First-principles data

With DFT-PBE, we obtain for the AlFe (1 1 0) surface (space group Pm3̄m, no. 221) (8.1 Å film) a mean nearest-neighbour distance of 2.513 angstrom, a height difference between the highest and lowest nuclei in the film of 6.629 angstrom and a smallest interatomic separation of 2.505 angstrom.

With PBE+D3(BJ), we obtain for neutral interstitial lithium (Liᵢ) in ordered AlTe₀.₅Se₀.₅ (space group R3m, no. 160) (28-atom cell) a maximum displacement of a host atom from its unrelaxed position of 0.111 angstrom.

Calculations on Fe₆LiSi₄ (space group R3̄m, no. 166) with LAK (remark: doubtful: it includes the strain energy of another functional's geometry) yield a heat of formation of 0.0 eV/atom.

Calculations on the CoW (112̄0) surface (space group P6̄m2, no. 187) (6.7 Å film) with DFT-r2SCAN yield a magnetization M of 0.8 μ_B/atom.

Calculations on the Ni₃Mo (1 0 0) surface (space group Pmmn, no. 59) (6.4 Å film) with MACE-MPA-0 (machine-learned potential) yield a γ_surf of 2.3 J/m^2.

With DFT-PBEsol, we obtain for the ilmenite TiNiO₃ (0001) surface (space group R3̄, no. 148) (4.5 Å film) (remark: not the ground state) a mean nearest-neighbour distance of 1.812 angstrom, a height difference between the highest and lowest nuclei in the film of 3.258 angstrom and a smallest interatomic separation of 1.763 angstrom.

With PET-OMAD-S+D3(BJ) (machine-learned potential), we obtain for AlGaIn₂Sb₄ (space group Cm, no. 8) a volume per atom of 30 Å^3/atom.

With DFT-PBE, we obtain for the TiZrPb₂O₆ (0 1 0) surface (space group Amm2, no. 38) (8.0 Å film) a γ_surf of 0.6 J/m^2.

Calculations on Sc6AlInN8 (space group Pm) with DFT (LDA) (remark: doubtful) yield a CBM effective mass of 0.34 m_0.

With r2SCAN+D3(BJ), we obtain for the BCT-ZnO (1 1 0) surface (9.8 Å film) an ionization energy of 6.0 eV. Experimentally, ZnO (P63mc) has an ionisation energy of 7.82 eV (photothreshold).

With HSE06@PBE, we obtain for a 2D slab of TeSeO₆ (space group C2, no. 5) (1 layer) an ionization energy of 10.5 eV.

With MACE-MPA-0 (machine-learned potential), we obtain for Sn₂CdMgO₆ (space group Cm, no. 8) a θ_D from the mean sound velocity of 302.6 K.